Calculations on the reaction Mg* + 2 Cl* + 2 NH3(g) → Mg vacancy + Mg(NH2)2(g) + 2 HCl(g) at a top Mg atom (originally bonded to 5 Cl) on MgCl$_2$(10$\bar{1}$4) slab (1.56 nm² surface cell) with r2SCAN+rVV10 (remark: this method missed its lab check on which materials etch) yield a net reaction energy per atom removed of 6.48 eV.

Calculations on the etch reaction Cu(s) + 2 HCl(g) + pyridine(g) → CuCl2(py)(g) + H2(g) (py = pyridine) of Cu (bulk) (Fm-3m) with RPBE//r2SCAN+rVV10 (remark: only r2SCAN+rVV10 has a lab check's verdict) yield a net reaction energy per atom removed of 0.10 eV.

With RPBE//r2SCAN+rVV10, we obtain for the etch reaction NiCl2(s) + en(g) → NiCl2(en)(g) (en = ethylenediamine) of bulk solid phase of NiCl$_2$ (R-3m) (remark: only r2SCAN+rVV10 has a lab check's verdict) a net reaction energy per atom removed of -0.54 eV.

With rev-vdW-DF2//r2SCAN+rVV10, we obtain for the reaction Hf* + 4 F* + Hhfac(g) → Hf vacancy + HfF3(hfac)(g) + HF(g) at a top Hf atom (originally bonded to 6 F) on HfF$_4$(100) slab (1.52 nm² surface cell) (remark: r2SCAN+rVV10 missed its lab check on which materials etch) a net reaction energy per atom removed of 2.68 eV.

Calculations on the etch reaction MgF2(s) + 2 HBr(g) → MgBr2(g) + 2 HF(g) of bulk solid phase of MgF$_2$ (P42/mnm) with r2SCAN+rVV10 yield a net reaction energy per atom removed of 3.77 eV.

With RPBE//r2SCAN+rVV10, we obtain for the reaction Al* + 3 F* + 3 HBr(g) → Al vacancy + AlBr3(g) + 3 HF(g) at a top Al atom (originally bonded to 5 F) on amorphous-state AlF$_3$ (1.39 nm² surface cell) (remark: r2SCAN+rVV10 missed its lab check on which materials etch; one site of one small amorphous model) a net reaction energy per atom removed of 3.02 eV.

Calculations on the reaction Al* + 3 F* + 2 HBr(g) → Al vacancy + AlFBr2(g) + 2 HF(g) at a top Al atom (originally bonded to 3 F and 3 O) on fluorinated α-phase Al$_2$O$_3$(0001) with 10.2 F per square nanometre (1.37 nm² supercell with the surface rebuilt) with RPBE//r2SCAN+rVV10 (remark: r2SCAN+rVV10 missed its lab check on which materials etch; the starting site has a lower form; the surface has many rebuilt forms, and lower ones may exist) yield a net reaction energy per atom removed of 3.23 eV.

Calculations on the reaction Zr* + 4 F* + HI(g) → Zr vacancy + ZrF3I(g) + HF(g) at a top Zr atom (originally bonded to 6 F) on β-ZrF$_4$ (100) surface (1.54 nm² surface cell) with rev-vdW-DF2//r2SCAN+rVV10 (remark: r2SCAN+rVV10 missed its lab check on which materials etch) yield a net reaction energy per atom removed of 2.93 eV.

Calculations on the reaction Ti* + 4 F* + 4 Al(CH3)3(g) → Ti vacancy + Ti(CH3)4(g) + 4 AlF(CH3)2(g) at a top Ti atom (originally bonded to 4 O and 2 F) on anatase TiO$_2$(101) fluorinated to 10.3 F per nm² (1.16 nm² surface cell) with RPBE//r2SCAN+rVV10 (remark: r2SCAN+rVV10 missed its lab check on which materials etch) yield a net reaction energy per atom removed of 2.14 eV.

Calculations on the reaction Zn* + 2 F* + Zn(C2H5)2(g) → Zn vacancy + 2 ZnF(C2H5)(g) at a top Zn atom (originally bonded to 5 F) on ZnF2(110) (1.65 nm² cell) with RPBE//r2SCAN+rVV10 (remark: r2SCAN+rVV10 missed its lab check on which materials etch) yield a net reaction energy per atom removed of 1.22 eV.

Calculations on the reaction Hf* + 4 F* + CH3OH(g) → Hf vacancy + HfF3(OCH3)(g) + HF(g) at a top Hf atom (originally bonded to already come out onto the surface, 6.3 Å from its site, and has 6 F) on fluorinated m-HfO$_2$($\bar{1}$11) with 18.3 F/nm² (1.31 nm² supercell with the surface rebuilt) with RPBE//r2SCAN+rVV10 (remark: r2SCAN+rVV10 missed its lab check on which materials etch; the surface has many rebuilt forms, and lower ones may exist; the surface is metastable, as it has a lower form) yield a net reaction energy per atom removed of 1.46 eV.

Calculations on the reaction In* + 3 HCl(g) + 2 N2H4(g) → In vacancy holding 3 H + InCl3(N2H4)2(g) at a top In atom (originally bonded to 5 O) on bare bixbyite In2O3(111) (1.78 nm² cell) with r2SCAN+rVV10 (remark: not checked against measurements) yield a net reaction energy per atom removed of -3.85 eV.